Computed values

Hg₃ZrTe₂Cl₆ (space group P2₁/c)
functional: r2SCAN+rVV10
shear modulus: 9 GPa
Young's modulus: 23 GPa